Computed values

[DFT (r2SCAN)] hexagonal SiC (4H, P6₃mc) containing 7.6×10²⁰ Sb atoms/cm³ in place of 1.56% of the Si atoms, periodic array of neutral dopants, site beside 4 C (hexagonal), at the undoped r2SCAN lattice, site symmetry 3m (remark: not checked against measurements; another form is close in energy, and other methods may prefer it): spin–orbit coupling (SOC) contribution to the Fermi level position above the conduction band bottom for rigid-band filling of the pure host to the same electron density = 0.000 eV
[DFT (r2SCAN)] chlorine-doped SnO2 (P42/mnm) with [Cl_O] = 8.6×10²⁰ cm⁻³ (1.56% of that sublattice), periodic array of neutral dopants, at the undoped r2SCAN lattice, site symmetry mm2 (remark: not checked against measurements; another form is close in energy, and other methods may prefer it): spin–orbit coupling (SOC) contribution to the Fermi level position above the conduction band bottom for rigid-band filling of the pure host to the same electron density = -0.001 eV
[DFT (r2SCAN)] Si3Ge (space group P-4m2) with 4.17% of the Si atoms replaced by As (1.5×10²¹ cm⁻³), ordered alloy, periodic array of neutral dopants, site beside 2 Si and 2 Ge, at the undoped r2SCAN lattice, site symmetry mm2 (remark: not checked against measurements; another form is close in energy, and other methods may prefer it): spin–orbit coupling (SOC) contribution to the Fermi level position above the conduction band bottom for rigid-band filling of the pure host to the same electron density = 0.000 eV
[DFT (r2SCAN)] SiGe:Al (F-43m, [Al] = 1.5×10²¹ cm⁻³, 6.25% of the Ge sublattice), chemically ordered alloy, periodic neutral impurities, r2SCAN lattice of the undoped host (remark: not checked against measurements): difference in Fermi level depth in the valence band (with SOC minus without, undoped host, rigid bands, equal hole count) = 0.056 eV
[DFT (r2SCAN)] InP (F-43m) with Te replacing 3.7% of the P atoms (7.3×10²⁰ cm⁻³), periodic dopants (q = 0), undoped r2SCAN+rVV10 cell (remark: not checked against measurements): spin–orbit coupling (SOC) contribution to the Fermi level position above the conduction band bottom for rigid-band filling of the pure host to the same electron density = -0.002 eV
[r²SCAN on r²SCAN+rVV10 geometries] 2H-MoS2:V (P63/mmc, [V] = 3.7×10²⁰ cm⁻³, 2% of Mo sites), bulk layered structure, superlattice of neutral dopant atoms, dopant-free r2SCAN+rVV10 cell parameters (remark: not checked against measurements): difference in Fermi level depth in the valence band (with SOC minus without, undoped host, rigid bands, equal hole count) = 0.000 eV
[DFT (r2SCAN)] Ge (Fd-3m) with B on 3.12% of the Ge sites (1.4×10²¹ cm⁻³), periodic array of neutral dopants, at the undoped r2SCAN lattice, conduction band edge taken at L (remark: not checked against measurements): difference in Fermi level depth in the valence band (with SOC minus without, undoped host, rigid bands, equal hole count) = 0.092 eV
[DFT (r2SCAN)] β polymorph of Ga2O3 (C2/m) with 6.3×10²⁰ tin atoms per cm³ in place of 1.67% of its gallium atoms, periodic array of neutral dopants, site beside 6 O, at the undoped r2SCAN lattice, site symmetry m (remark: not checked against measurements): spin–orbit coupling (SOC) contribution to the Fermi level position above the conduction band bottom for rigid-band filling of the pure host to the same electron density = 0.000 eV
[r²SCAN on r²SCAN+rVV10 geometries] 2H-MoSe2 (P63/mmc) with 6.25% of the Se atoms replaced by Cl (2.0×10²¹ cm⁻³), bulk layered structure, superlattice of neutral dopant atoms, dopant-free r2SCAN+rVV10 cell parameters (remark: not checked against measurements): spin–orbit coupling (SOC) contribution to the Fermi level position above the conduction band bottom for rigid-band filling of the pure host to the same electron density = -0.002 eV
[DFT (r2SCAN)] 4H-SiC (P63mc) with As on 2.78% of the C sites (1.3×10²¹ cm⁻³), periodic array of neutral dopants, site beside 4 Si (hexagonal), at the undoped r2SCAN lattice, site symmetry 3m (remark: not checked against measurements; another form is close in energy, and other methods may prefer it): spin–orbit coupling (SOC) contribution to the Fermi level position above the conduction band bottom for rigid-band filling of the pure host to the same electron density = 0.000 eV
[DFT (r2SCAN)] ZnO:Ga (P63mc, [Ga] = 2.6×10²¹ cm⁻³, 6.25% of Zn sites), neutral dopants arranged periodically, cell fixed to the undoped r2SCAN cell (remark: not checked against measurements): spin–orbit coupling (SOC) contribution to the Fermi level position above the conduction band bottom for rigid-band filling of the pure host to the same electron density = 0.000 eV
[r²SCAN on r²SCAN+rVV10 geometries] 2H-MoS2 (P63/mmc) substitutionally doped with arsenic to 7.7×10²⁰ cm⁻³ (2.08% of the sulfur sites), bulk layered structure, superlattice of neutral dopant atoms, dopant-free r2SCAN+rVV10 cell parameters (remark: not checked against measurements): difference in Fermi level depth in the valence band (with SOC minus without, undoped host, rigid bands, equal hole count) = 0.000 eV
[DFT (r2SCAN)] aluminum-doped germanium (Fd-3m) with a substitutional dopant concentration of 3.4×10²⁰ cm⁻³ (0.781 at.%), periodic array of neutral dopants, at the undoped r2SCAN lattice, conduction band edge taken at L (remark: not checked against measurements): difference in Fermi level depth in the valence band (with SOC minus without, undoped host, rigid bands, equal hole count) = 0.088 eV
[DFT (r2SCAN)] N-doped 3C-SiC (F-43m, 4.5×10²⁰ cm⁻³, 0.926% of C sites substituted), neutral dopants arranged periodically, cell fixed to the undoped r2SCAN cell (remark: not checked against measurements): spin–orbit coupling (SOC) contribution to the Fermi level position above the conduction band bottom for rigid-band filling of the pure host to the same electron density = -0.001 eV
[DFT (r2SCAN)] GaN (P63mc) with S on 1.39% of the N sites (6.1×10²⁰ cm⁻³), periodic array of neutral dopants, at the undoped r2SCAN lattice (remark: not checked against measurements): spin–orbit coupling (SOC) contribution to the Fermi level position above the conduction band bottom for rigid-band filling of the pure host to the same electron density = 0.000 eV
[DFT (r2SCAN)] hexagonal SiC (4H, P6₃mc) with 3.0×10²¹ P atoms/cm³ occupying 6.25% of the Si positions, periodic array of neutral dopants, site beside 4 C (quasi-cubic), at the undoped r2SCAN lattice, site symmetry 3m (remark: not checked against measurements; another form is close in energy, and other methods may prefer it): spin–orbit coupling (SOC) contribution to the Fermi level position above the conduction band bottom for rigid-band filling of the pure host to the same electron density = 0.000 eV
[DFT (r2SCAN)] bismuth-doped germanium (Fd-3m) with a substitutional dopant concentration of 8.1×10²⁰ cm⁻³ (1.85 at.%), periodic array of neutral dopants, at the undoped r2SCAN lattice, conduction band edge taken at L (remark: not checked against measurements): spin–orbit coupling (SOC) contribution to the Fermi level position above the conduction band bottom for rigid-band filling of the pure host to the same electron density = 0.000 eV
[DFT (r2SCAN)] ZnO:Sc (P63mc, [Sc] = 2.6×10²¹ cm⁻³, 6.25% of Zn sites), neutral dopants arranged periodically, cell fixed to the undoped r2SCAN cell (remark: not checked against measurements): spin–orbit coupling (SOC) contribution to the Fermi level position above the conduction band bottom for rigid-band filling of the pure host to the same electron density = 0.000 eV
[DFT (r2SCAN)] InP (F-43m) with Te replacing 1.56% of the P atoms (3.1×10²⁰ cm⁻³), periodic dopants (q = 0), undoped r2SCAN+rVV10 cell (remark: not checked against measurements): spin–orbit coupling (SOC) contribution to the Fermi level position above the conduction band bottom for rigid-band filling of the pure host to the same electron density = -0.002 eV
[DFT (r2SCAN)] InP (F-43m) with Cd on 3.12% of the In sites (6.1×10²⁰ cm⁻³), periodic array of neutral dopants, at the undoped r2SCAN+rVV10 lattice (remark: not checked against measurements): difference in Fermi level depth in the valence band (with SOC minus without, undoped host, rigid bands, equal hole count) = 0.028 eV
[DFT (r2SCAN)] SiGe:Sb (F-43m, [Sb] = 1.5×10²¹ cm⁻³, 6.25% of the Si sublattice), chemically ordered alloy, periodic neutral impurities, r2SCAN lattice of the undoped host (remark: not checked against measurements): spin–orbit coupling (SOC) contribution to the Fermi level position above the conduction band bottom for rigid-band filling of the pure host to the same electron density = 0.000 eV
[DFT (r2SCAN)] GaAs:Ge (F-43m, [Ge] = 1.4×10²¹ cm⁻³, 6.25% of the As sublattice), neutral dopants arranged periodically, cell fixed to the undoped r2SCAN cell (remark: not checked against measurements): difference in Fermi level depth in the valence band (with SOC minus without, undoped host, rigid bands, equal hole count) = 0.102 eV
[r²SCAN on r²SCAN+rVV10 geometries] 2H-MoSe2:V (P63/mmc, [V] = 3.2×10²⁰ cm⁻³, 2% of Mo sites), bulk layered structure, superlattice of neutral dopant atoms, dopant-free r2SCAN+rVV10 cell parameters (remark: not checked against measurements): difference in Fermi level depth in the valence band (with SOC minus without, undoped host, rigid bands, equal hole count) = 0.001 eV
[r²SCAN on r²SCAN+rVV10 geometries] 2H-MoSe2 (P63/mmc) with 12.5% of the Mo atoms replaced by Nb (2.0×10²¹ cm⁻³), bulk layered structure, superlattice of neutral dopant atoms, dopant-free r2SCAN+rVV10 cell parameters (remark: not checked against measurements): difference in Fermi level depth in the valence band (with SOC minus without, undoped host, rigid bands, equal hole count) = -0.015 eV
[DFT (r2SCAN)] Ge (Fd-3m) with Al on 1.85% of the Ge sites (8.1×10²⁰ cm⁻³), periodic array of neutral dopants, at the undoped r2SCAN lattice, conduction band edge taken at L (remark: not checked against measurements): difference in Fermi level depth in the valence band (with SOC minus without, undoped host, rigid bands, equal hole count) = 0.090 eV
[DFT (r2SCAN)] ZnO:In (P6_3mc, N_In = 8.8×10²⁰ cm⁻³, substitutional on 2.08% of the Zn sublattice), neutral dopants arranged periodically, cell fixed to the undoped r2SCAN cell (remark: not checked against measurements): spin–orbit coupling (SOC) contribution to the Fermi level position above the conduction band bottom for rigid-band filling of the pure host to the same electron density = 0.000 eV
[DFT (r2SCAN)] SnO2 (P42/mnm) with Ta on 2.08% of the Sn sites (5.7×10²⁰ cm⁻³), periodic array of neutral dopants, at the undoped r2SCAN lattice (remark: not checked against measurements): spin–orbit coupling (SOC) contribution to the Fermi level position above the conduction band bottom for rigid-band filling of the pure host to the same electron density = -0.001 eV